[DD-RSH-CAM] AsIn, substitutional manganese on the indium site (MnIn): d_min(Mn–As), q = 0 = 2.56 Å, Mn dopant offset from the lattice site at q = 0 = 0.06 Å, d_min(Mn–As), q = -1 = 2.57 Å, Mn dopant offset from the lattice site at q = -1 = 0.07 Å
[DD-RSH-CAM] zinc-blende GaAs in F-43m, Mn on Ga's site: d_min(Mn–As), q = 0 = 2.51 Å, Mn dopant offset from the lattice site at q = 0 = 0.06 Å, d_min(Mn–As), q = -1 = 2.51 Å, Mn dopant offset from the lattice site at q = -1 = 0.06 Å